{"formula": "rutile F2Ni", "sg": "P42/mnm, tetragonal", "case": "r2SCAN+U relaxed structure", "xc": "RPA", "bulk modulus K [GPa]": 119, "measured": "bulk modulus = 120.7 GPa (adiabatic)"}
{"formula": "AlCaF6Li (LiCAF)", "xc": "GGA-PBE", "bulk modulus K [GPa]": 66}